Compound  Symmetry  System  Theory  Remark  Result
monoclinic hafnium(IV) oxide  -  manganese substitutional on hafnium, charge +1, spin 2, about C1 symmetry, nucleus: O with 1 Mn at 1.84 Å and 2 Hf at 2.09 to 2.15 Å, 1.84 Å from the atom with the most spin  PBEsol on HSE06 geometries  the ground state is unsure  isotropic ¹⁷O hyperfine coupling a 0.34 MHz; axial ¹⁷O hyperfine coupling b (A∥ = a + 2b) 3.11 MHz; quadrupole coupling eQVzz/h of ¹⁷O -3.97 MHz; net spin on the atom (in its Voronoi cell) 0.079 electrons
amorphous Si$_3$N$_4$ surface with 4.3 NH$_2$ nm⁻² and 4.3 NH nm⁻²  -  reaction N-H* + Ru(EtCp)2 → N-Ru(EtCp)* + EtCpH (Ru(EtCp)2 = bis(ethylcyclopentadienyl)ruthenium) at a full inhibitor layer of methanesulfonic acid (bound by MeSO3H + NH2* → CH3SO3* + NH3; 3.4 per nm²), less one molecule per cell,, 10 Pa gas pressure, 1.16 nm² cell  transition-state theory on rev-vdW-DF2//r2SCAN+rVV10  not checked against measurements; its edge-sharing tetrahedra may be unusually reactive; one patch of a glass that a learned potential made; the separated products may be too high; the slab has a lower form; with estimated vibrations  Arrhenius activation energy of desorption of the gaseous product (250 °C) 0.99 eV; log10 of the rate constant of desorption of the gaseous product in s⁻¹ (250 °C) 8.8
zinc monoxide  -  niobium substitutional on zinc, charge state +3  GGA-PBEsol  -  distance from Nb to O (the 4 nearest O) 1.87 Å; stretching force constant between Nb and O (the 4 nearest O) 21.6 eV/Å²
one Ca atom on free-standing monolayer 1H-WSe2 with two Se vacancies, one in each face and as close as they can be  -  at the transition state for passing through  r2SCAN+rVV10  -  distance from the sheet's mid-plane 0.01 Å; Bader charge of Ca 1.22 e; Hirshfeld moment of Ca 0.00 μB; net spin moment 0 μB; shortest Ca-W distance 2.58 Å; shortest Ca-Se distance 3.13 Å
α-quartz silicon(IV) oxide  -  boron substitutional on silicon, charge 0, spin 1/2, about C1 symmetry, nucleus: Si with 4 O at 1.61 Å, 4.14 Å from the atom with the most spin  HSE  -  net spin on the atom (in its Voronoi cell) 0.000 electrons
amorphous GaZnO_x (Ga/Zn = 1/2)  -  Ga atom (bonded to 4 O; 3.45 Å from the defect) at interstitial H (charge -1; as H on metal; nearest metals Ga at 1.5 Å, Zn at 2.2 Å, Zn at 2.3 Å, Zn at 2.9 Å and Zn at 3.4 Å)  r²SCAN  such values missed their lab check; a learned potential made the glass; usually not the lowest form at this charge  quadrupole coupling C_Q of ⁷¹Ga 23.6 MHz; field-gradient asymmetry η 0.34
tetragonal-phase WSi$_2$(110) / TiN(111) (Ti-terminated) coincidence interface containing interstitial B  -  A = 0.71 nm² per solute, coincidence lattice of 4:9 surface meshes, azimuthal rotation 0.2°, TiN strained by 1.2% and 0.4%  GGA-PBEsol  the same calculation in r2SCAN missed its lab check; an idealized interface, with no sites tried inside the TiN; the conductor would break within itself first  Rice-Wang change in the work of separation per solute atom (negative if embrittling) (solute on the WSi2 fracture surface) -0.13 eV
amorphous GaZnO_x (Ga/Zn = 5/1)  -  Ga atom (bonded to 5 O at 1.89 to 2.13 Å), defect-free quenched configuration #1  r2SCAN with semicore states  such values missed their lab check; a learned potential made the glass  quadrupole coupling C_Q of ⁷¹Ga -19.2 MHz
SiC* on Mo(110)  -  -  RPBE//rev-vdW-DF2  the same calculation in rev-vdW-DF2 missed its lab check  formation energy (against CH4(g), SiH4(g) and H2(g)) 0.63 eV
Si(001) with an overlayer of SiO$_2$ (model 2)  -  Si atom (bonded to 1 H at 1.46 Å, 1 O at 1.66 Å and 2 Si at 2.37 to 2.38 Å; bonded to the added H; 2.6 Å into the Si from the interface) at a regular Si-Si bond with added H and NH2 (charge 0; 0.4 Å into the Si from the interface) in a stack  r2SCAN ΔSCF on HSE06 geometries  atoms' shifts narrowly missed their lab check; one small model of the interface; the frozen core made Si's shifts 12% too large in test molecules  core-level Si 2p binding-energy shift (relative to the same atom without the defect) -0.04 eV
amorphous multicomponent oxide with In, Ga and Zn cations in a mole ratio of 1:1:4  -  O atom (neighbours Ga at 1.85 Å (which has 4 O), Ga at 1.85 Å (3 O), Zn at 1.98 Å (5 O); 3.0 Å from the defect) at an O vacancy (charge +1; the missing O was bonded to 1 Ga and 2 Zn; nearest metals Ga at 1.8 Å, Zn at 2.0 Å, Zn at 2.3 Å, Zn at 3.1 Å and Zn at 3.1 Å)  LAK on r2SCAN geometries  not checked against measurements; a learned potential made the glass; this form is never the stable one in HSE06  isotropic ¹⁷O hyperfine coupling -48.4 MHz; principal ¹⁷O hyperfine value (smallest in size) -39.1 MHz; principal ¹⁷O hyperfine value (middle in size) -39.2 MHz; principal ¹⁷O hyperfine value (largest in size) -66.7 MHz
wurtzite AlN with B on 4.17% of the cation sites and La on 4.17% of the cation sites  -  stress-free, one quasi-random Al44B2La2N48 cell  HSE  this method missed its lab check  theoretical band gap (counting any defect levels) 4.8 eV
the reaction SiCl2SiCl3* → SiCl3* + SiCl2* on Si-terminated TaSi2(10-12)  -  -  harmonic transition-state theory on RPBE//rev-vdW-DF2  -  log10 of the forward rate constant in s⁻¹ (200 °C) 3.8; log10 of the forward rate constant in s⁻¹ (300 °C) 5.3; log10 of the forward rate constant in s⁻¹ (400 °C) 6.4; log10 of the backward rate constant in s⁻¹ (300 °C, per site at unit coverages) 2.5
amorphous InGaZnO4  -  O atom (neighbours Ga at 1.82 Å (which has 4 O), Ga at 1.86 Å (4 O), In at 2.06 Å (6 O)), defect-free, quenched sample 3, 1 eV broadening, energy scale calibrated to ZnO's measured peak  LAK with a full core hole on r2SCAN geometries  not checked against measurements; a learned potential made the glass  peak cross-section of the O K-edge absorption (1st of 3 peaks) 1.11 Mb; peak cross-section of the O K-edge absorption (2nd of 3 peaks) 0.91 Mb; peak cross-section of the O K-edge absorption (3rd of 3 peaks) 0.38 Mb
bare TiN(100)  -  O atom (bonded to C; O-C 1.14 Å) of intact adsorbed W(CO)6, coverage 0.86 per nm²  PBEsol ΔSCF on r2SCAN+rVV10 geometries  its lab check passed, but had no case like this; a charge-transfer final state, so the main line may lie higher  core-level O 1s binding energy (from the Fermi level, calibrated to one measured line) 533.50 eV
Ru  P63/mmc  (30-34) surface, unreconstructed, terrace ending in a close pair of planes, vicinal to (10-11), lowest-energy edge termination in PBEsol, whose least coordinated atom is Ru with 7 neighbours  RPBE on rescaled PBEsol geometries  not checked against measurements  surface energy 2.8 J/m²
amorphous In-Zn oxide (In:Zn = 1:1)  -  O atom (bonded to 3 In; 2.42 Å from the defect) at an O vacancy holding two H (charge 0; as two H on metals; the missing O was bonded to 4 In; nearest metals In at 2.1 Å, In at 2.2 Å, In at 2.2 Å, In at 2.3 Å and Zn at 3.5 Å)  r²SCAN  not checked against measurements; a learned potential made the glass; with the core hole its sign may differ  initial-state O 1s binding-energy shift (relative to its element's mean in the defect-free film) -0.50 eV; initial-state O 1s binding-energy shift (relative to the same atom without the defect) -0.06 eV
rhodium aluminide  Pm$\bar{3}$m, #221  -  RPBE + defect scattering theory  not checked against measurements; may not be converged with the cell's size  residual resistivity per at.% of excess Rh (dilute limit, with Al vacancy as the compensating defect) 9.14 μΩ cm; residual resistivity per at.% of excess Al (dilute limit, with Rh vacancy as the compensating defect) 9.70 μΩ cm
gaseous CrOF3  -  name: trifluorooxochromium  ωB97X-D3(BJ)  -  Cr-O distance 1.515 Å; shortest Cr-F distance (center to ligand) 1.708 Å; longest Cr-F distance (center to ligand) 1.715 Å; smallest F-Cr-F angle 103 degrees; largest F-Cr-F angle 112 degrees; smallest F-Cr-O angle 105 degrees
indium monophosphide  F$\bar{4}$3m, #216  pure shear stress on the (111) plane in the [11$\bar{2}$] direction  r²SCAN  -  volume change (at 42% shear strain) -6.3 %; volume change (at 45.5% shear strain) -7.4 %
aqueous-phase [B(C$_4$H$_4$O$_6$)(OH)]  -  trigonal planar, singlet, ligand bound by 2 alcohol O, protonated at carboxyl O ×2; ligand, in any protonation state: L-tartrate  ωB97M-V/SMD//B3LYP-D4 with no outer waters  -  HOMO energy -10.617 eV; LUMO energy (may be a diffuse state) 0.651 eV; continuum solvation energy -95.3 kJ/mol; dipole moment 6.22 D
H-modified Si(100) (13.5 H atoms/nm² added to the clean p(2×2) buckled-dimer surface)  -  recoil ejection of SiH3 from the surface, 3.858 eV of recoil energy imparted along the outward normal to the entire SiH$_3$ moiety, attached via 1 Si–Si bond with its Si lying 0.90 Å beneath the topmost atom, 1.18 nm² simulation cell, 0 K, single run  r2SCAN molecular dynamics  -  rise of the SiH3 (at 10.62 fs) 0.50 Å; rise of the SiH3 (at 23.44 fs) 1.02 Å; rise of the SiH3 (at 38.84 fs) 1.51 Å; rise of the SiH3 (at 63.04 fs) 2.04 Å; rise of the SiH3 (at 96.04 fs) 2.52 Å
Ce-substituted Pca2₁ Hf$_{0.5}$Zr$_{0.5}$O$_2$, 12.5% of cation sites  -  (001) film, biaxial strain ε = +2%, one quasi-random cation arrangement in a Hf$_{14}$Zr$_{14}$Ce$_4$O$_{64}$ cell  HSE06 on r2SCAN+rVV10 geometries  not checked against measurements  theoretical band gap (counting any defect levels) 3.7 eV
gaseous SiS2  -  name: silicon disulfide  ωB97X-D3(BJ)  -  harmonic wavenumber (mode 1 of 4 in ascending order) 203 cm-1; harmonic wavenumber (mode 2 of 4 in ascending order) 203 cm-1; harmonic wavenumber (mode 3 of 4 in ascending order) 546 cm-1; harmonic wavenumber (mode 4 of 4 in ascending order) 964 cm-1